Computed values

the reaction 2 Ni(iPr-dad)2(g) + 3/2 [Al(N(CH3)2)3]2(g) → Ni2Al3(s) + 9 CH3NCH2(g) + 8 CH3CCH(g) + 8 HCN(g) + 33/2 H2(g), iPr-dad: 1,4-diisopropyl-1,4-diazabutadiene; r2SCAN+rVV10//rev-vdW-DF2 (remark: this method missed its lab check, putting depositions too far uphill); electronic energy change of the reaction, ΔE: 49.66 eV; Gibbs reaction energy at 200 °C, all gases at 1 bar each: 15.73 eV; Gibbs reaction energy at 300 °C, all gases at 1 bar each: 9.85 eV; Gibbs reaction energy at 400 °C, all gases at 1 bar each: 3.94 eV